First-principles data

1. triclinic GaHgBr4 in P-1, at 6 GPa: optB88-vdW (remark: without LO-TO splitting) highest-frequency Γ mode without LO–TO splitting 297 cm-1
2. monoclinic Pt2RhSi in C2/m: DFT-PBEsol (remark: without LO-TO splitting) highest-frequency Γ mode without LO–TO splitting 397 cm-1
3. rhombohedral MgB in R-3m: DFT-r2SCAN (remark: without LO-TO splitting) highest-frequency Γ mode without LO–TO splitting 637 cm-1
4. BaMg4Ga2Si in P4/mmm: HSE12 (remark: without LO-TO splitting) highest-frequency Γ mode without LO–TO splitting 287 cm-1
5. orthorhombic Bi3AlGa2 in Pmm2: PET-OMAD-S (machine-learned potential) (remark: without LO-TO splitting) highest-frequency Γ mode without LO–TO splitting 280 cm-1
6. trigonal Hf2N in P-3m1: HSEsol (remark: without LO-TO splitting) highest-frequency Γ mode without LO–TO splitting 529 cm-1
7. triclinic AlBr2I in P-1, at 6 GPa: r2SCAN+D3(BJ) (remark: without LO-TO splitting) highest-frequency Γ mode without LO–TO splitting 450 cm-1
8. Be2SnGeP4 in I-4, -0.5% biaxial strain in the (001) plane: DFT-HSE06 (remark: without LO-TO splitting) highest-frequency Γ mode without LO–TO splitting 615 cm-1
9. tetragonal VTi2Si2 in P4/mbm, [110] axis strained by +1%, remaining dimensions unchanged: DFT-r2SCAN (remark: without LO-TO splitting) highest-frequency Γ mode without LO–TO splitting 487 cm-1
10. orthorhombic PtFrH2 in Cmcm: HSEsol (remark: without LO-TO splitting) highest-frequency Γ mode without LO–TO splitting 1654 cm-1
11. rhombohedral ordered PbCdS1.5Se0.5 in R-3m: PET-OMAD-S (machine-learned potential) (remark: without LO-TO splitting) highest-frequency Γ mode without LO–TO splitting 231 cm-1
12. tetragonal Mn2La2O3S2 in I4/mmm: DFT-PBEsol (remark: without LO-TO splitting) highest-frequency Γ mode without LO–TO splitting 467 cm-1
13. cubic AlCuIr2 in Fm-3m: DFT (LDA) (remark: without LO-TO splitting) highest-frequency Γ mode without LO–TO splitting 333 cm-1
14. VIrGa in P-62m: DFT-PBEsol (remark: without LO-TO splitting) highest-frequency Γ mode without LO–TO splitting 299 cm-1
15. tetragonal PdCo3Fe2 in P4mm, same cell size and shape as Fe2Co3Ni: DFT-r2SCAN (remark: without LO-TO splitting) highest-frequency Γ mode without LO–TO splitting 342 cm-1
16. tetragonal Cu2VNbGe4 in P4mm: PET-OMAD-S (machine-learned potential) (remark: without LO-TO splitting) highest-frequency Γ mode without LO–TO splitting 271 cm-1
17. cubic CoMnZrGe in F-43m, -1.5% isotropic strain within the (001) plane: DFT-HSE06 (remark: without LO-TO splitting) highest-frequency Γ mode without LO–TO splitting 291 cm-1
18. rhombohedral W2RuN3 in R32: PET-MAD-S 1.6 (machine-learned potential) (remark: without LO-TO splitting) highest-frequency Γ mode without LO–TO splitting 616 cm-1
19. tetragonal ordered BeCd0.5Hg0.5S2 in I-4: DFT-r2SCAN (remark: without LO-TO splitting) highest-frequency Γ mode without LO–TO splitting 527 cm-1
20. CaZn2Al2Se6 in P1: DFT-r2SCAN (remark: without LO-TO splitting) highest-frequency Γ mode without LO–TO splitting 380 cm-1
21. WCu2In in P4/mmm: HSE12s+SOC (remark: without LO-TO splitting) highest-frequency Γ mode without LO–TO splitting 207 cm-1
22. L11 CuPt, +4.5% (11-20) biaxial strain, out-of-plane dimension fixed: DFT-PBEsol (remark: without LO-TO splitting) highest-frequency Γ mode without LO–TO splitting 181 cm-1
23. tetragonal AuNi2W in P4/mmm: DFT-PBEsol (remark: without LO-TO splitting) highest-frequency Γ mode without LO–TO splitting 253 cm-1
24. tetragonal AgTa2 in I4/mmm: DFT-PBEsol (remark: without LO-TO splitting) highest-frequency Γ mode without LO–TO splitting 177 cm-1
25. β1-AlCu3 in Fm-3m: rev-vdW-DF2 (remark: without LO-TO splitting) highest-frequency Γ mode without LO–TO splitting 284 cm-1
26. tetragonal CuFr5O2Te in P4/mmm: DFT-HSE06 (remark: without LO-TO splitting) highest-frequency Γ mode without LO–TO splitting 597 cm-1
27. NaRhCl6 in R-3: DFT-r2SCAN (remark: without LO-TO splitting) highest-frequency Γ mode without LO–TO splitting 334 cm-1
28. Ca3BeN2O in P4/mmm: DFT-PBEsol (remark: without LO-TO splitting) highest-frequency Γ mode without LO–TO splitting 1229 cm-1
29. alpha-FeSi2: rVV10 (remark: without LO-TO splitting) highest-frequency Γ mode without LO–TO splitting 531 cm-1
30. tetragonal CoNb4 in I4/m: DFT-PBEsol (remark: without LO-TO splitting) highest-frequency Γ mode without LO–TO splitting 260 cm-1
31. orthorhombic RuTi2Si2 in Immm: PET-OMat-S (machine-learned potential) (remark: without LO-TO splitting) highest-frequency Γ mode without LO–TO splitting 495 cm-1
32. cubic TaZrBa2O6 in Fm-3m: DFT-HSE06 (remark: without LO-TO splitting) highest-frequency Γ mode without LO–TO splitting 766 cm-1